{"compound": "diamond cubic silicon", "system": "defect pair of the nitrogen interstitial and the nitrogen interstitial, charge 0, C2h symmetry, local vibrational mode: the highest of 8, shared by the defect's N and N", "method": "PBEsol at r2SCAN's lattice", "harmonic wavenumber (64-site cell, one k-point) [cm-1]": 1053}
{"compound": "amorphous SiO₂ slab bearing 4.1 OH per square nanometer of surface", "system": "band of the umbrella of CH3 bonded to O (mixed with the scissor of CH2 bonded to two C; 3 modes per cell) at the reacting site after the step O-H* + Si(nPr)(OMe)3 → O-Si(nPr)(OMe)2* + MeOH, A_cell = 1.5 nm²", "method": "rev-vdW-DF2", "remark": "such values missed their lab check in r2SCAN+rVV10; one small patch, and a learned potential made the glass; the product may have lower forms", "harmonic wavenumber (intensity-weighted mean) [cm-1]": 1433}
{"compound": "β-silicon nitride", "system": "defect pair of titanium at the silicon position and a silicon antisite on the nitrogen site, charge +3, Cs symmetry, local vibrational mode: the 3rd highest of 4, mostly of atoms other than the defect's Si, in a phonon gap", "method": "r²SCAN", "remark": "its lab check passed, but had no case like this", "harmonic wavenumber [cm-1]": 797}